HSE06 predicts that a regular Si atom (as a self-trapping site) near the interface of HfO2/SiO2 on Si(001) (2.4 Å into the amorphous SiO2 from interface 1, the upper (001) face of Si against SiO2, at a site bonded to 4 O) (remark: one site in one model; shallow levels aren't counted) has a stable defect charge state q from VBM to CBM of Si of 0.00 e.

r2SCAN gives O_i in the interfacial region of SiO₂ on Si(110) (9.3 Å into the Si from interface 1, bonded to 2 Si at charge 0) (remark: one site in one model; shallow levels aren't counted) a stable defect charge state q from VBM to CBM of Si of 0.00 e.

TASK predicts that phosphorus on the silicon site near the Si₃N₄/silicon(001) interface (9.3 Å into the Si from interface 1) (remark: one site in one model; shallow levels aren't counted) has a stable defect charge state q from VBM to CBM of Si of 1 e.

TASK predicts that O_i in the interfacial region of Si₂N₂O on Si(001) (8.2 Å into the Si from interface 1, bonded to 2 Si at charge 0) (remark: one site in one model; shallow levels aren't counted) has a stable defect charge state q from VBM to CBM of Si of 0.00 e.